First-principles data

r2SCAN+rVV10 predicts that a Hf atom (in C6H18HfN3; bonded to 3 N, and to 2 Si of the surface) of reacted HfCp(NMe2)3 (split into C6H18HfN3 (on Si and Ti) and C5H5 (on Ti)) on bare C54-phase TiSi2(001) (adsorbate coverage of 0.64 per nm²) (remark: the thin slab distorts; the surface is metastable, as it has a lower form; other products may be lower) has a shortest bond length Hf-N of 2.06 Å, a longest bond length Hf-N of 2.24 Å, a shortest bond length Hf-Si (to the surface) of 2.61 Å, a longest bond length Hf-Si (to the surface) of 2.77 Å and a height above the adsorbate-free surface's top heavy atom of 2.3 Å.